DFT results

1. Ti6Co7 [R-3m]: r²SCAN mean Bader charge (Ti) 0.99 e, mean Bader charge (Co) -0.85 e